First-principles data

amorphous SiO2 surface bearing 1.4 free OH groups per square nanometer, etch step (*O)2SiF2 + HF(g) → (*O)SiF3 + *OH (HF breaking the Si-O back bond; once the site has reacted with 1 HF), Si center, neighbors before reaction F (1.58 Å), F (1.58 Å), O (1.59 Å) and O (1.60 Å), scission of the 1.60 Å bond, 1.45 nm² cell | RPBE//r²SCAN+rVV10 (remark: not checked against measurements; one patch of a glass that a learned potential made; one site of one small amorphous model; the surface is metastable, as it has a lower form) | adsorption energy before reaction (negative if bound) 0.01 eV | reaction energy (from the separated reactants to the product) -0.11 eV | reaction energy (from the separated reactants to the product, at the best site found) -0.59 eV
H-terminated Si(111) (one H per surface Si atom), etch step (*Si)SiI3 + HCl(g) → *SiH + SiI3Cl(g) (HCl breaking the last Si-Si back bond), in-plane cell area of 1.15 nm² | HSE06-D3(BJ)//r²SCAN+rVV10 (remark: not checked against measurements) | adsorption energy before reaction (negative if bound) -0.27 eV | reaction energy (from the separated reactants to the separated products) 0.05 eV | reaction energy (from the separated reactants to the adsorbed products, before desorption) -0.54 eV | desorption energy of the gaseous product 0.59 eV